We ran rev-vdW-DF2//r2SCAN+rVV10 on Ni(111) slab, initially bare, with S surface coverage of 4.8 atoms per square nanometre (0.62 nm² surface cell) (remark: its electronic state is in doubt; r2SCAN+rVV10 missed its lab check on level shifts) and found that its E_vac − E_F is 5.49 eV and its ΔWF vs. unmodified surface is 0.14 eV. When a freestanding [100]-oriented nanowire, 0.46 nm in diameter, of RhSi (P213, cubic) (wire stoichiometry Rh3Si3, 6 atoms in the 1D unit cell) is calculated with PBEsol on rescaled r2SCAN geometries (remark: this method missed its lab check on elements' work functions; partly reconstructed from the ideal cut), the electron work function is 4.52 eV.